DFT results

r2SCAN+rVV10 gives the band of the Si-O stretch of OH bonded to Si (mixed with the bend of OH bonded to Si; motion of the slab's own bonds; 5 modes per cell) at the reacting site before the step O-SiMe3* + ZrCl4 → O-ZrCl3* + SiMe3Cl (earlier: SiMe3(NMe2) binds at O-H and loses NMe2 as HNMe2) on α-cristobalite SiO$_{2}$(101) with a single-silanol density of 4.9 nm⁻² (1.6 nm² cell) (remark: such values missed their lab check in r2SCAN+rVV10) a harmonic wavenumber (intensity-weighted mean) of 920 cm-1 and a harmonic wavenumber with D in place of H of 902 cm-1.